{"compound": "YNiGeSi", "space_group": "Cmcm", "system": "(001) surface, 6.0 Å film", "method": "r2SCAN", "workfunction [eV]": 4.17}